DFT results

HISS gives a defect pair of a phosphorus-on-silicon substitution and an oxygen interstitial defect (P_{Si}–Oᵢ) in β-N₄Si₃ in P6₃/m (net spin 1 μB at charge 0 and 0 μB at charge -1) (remark: it has rearranged away from the named sites; this method missed its lab check) a transition level above valence band (0/-1) of 2.19 eV and a transition level below conduction band (0/-1) of 4.44 eV.

r2SCAN+rVV10 with HSE06 band edges gives a gold-on-arsenic substitution (Au_{As}) in monoclinic As₂Se₃ (on the 4e site with 3 Se neighbours at a mean 2.43 Å) (remark: spin-orbit coupling matters here, and is left out; less sure for a partly filled d or f shell) a transition level above valence band (-1/-2) of 1.41 eV and a transition level below conduction band (-1/-2) of 0.59 eV.

DD-RSH-CAM predicts that a carbon-on-aluminum substitution (C_{Al}) in luzonite Ga₀.₇₅Al₀.₂₅As in P4̄3m (an ordered alloy) (remark: a charge may not be stable; this method missed its lab check) has a transition level above valence band (+1/0) of 1.26 eV, a transition level below conduction band (+1/0) of 0.63 eV, a transition level above valence band (0/-1) of 1.47 eV and a transition level below conduction band (0/-1) of 0.42 eV.

HSE06 + a hydrogenic model with r2SCAN's band mass gives a fluorine-on-oxygen substitution (F_{O}) in ordered inverse spinel O₄SnZn₂ in P4₁22 (on the 8d site with 3 Zn + 1 Sn neighbours at a mean 2.04 Å) (remark: the host's gap may be too narrow; this method missed its lab check) a transition level above valence band (+1/0) of 3.28 eV and a transition level below conduction band (+1/0) of 0.03 eV.